Formula, Symmetry, Functional, Result
rhombohedral BiPSe3, No. 161, r²SCAN, density ρ 5.23 g/cm3; energy above the lowest-energy combination of other phases 100 meV atom⁻¹; cohesive energy E_c 2.83 eV atom⁻¹
Sc2AuZn, P4/mmm, "r2SCAN, from the Fermi surface", mean intraband plasma frequency 3.71 eV
ScMgTiB6, P6/mmm, r²SCAN, "ω_ln 56.3 meV; λ_L (clean limit, r2SCAN) 56 nm; ξ_clean (r²SCAN) 1355 nm; superconducting gap variation over the Fermi surface (r2SCAN) 727 %; λ⟨ω²⟩ (r2SCAN) 1482 meV²"
rhombohedral CuGeAsTe, No. 160, "Ziman's formula (on r2SCAN's electron-phonon coupling, with PBEsol's spin-orbit correction)", "relative increase in electron-phonon resistivity with temperature at room temperature in r²SCAN (spin-orbit correction included, if any) 0.356 % per K"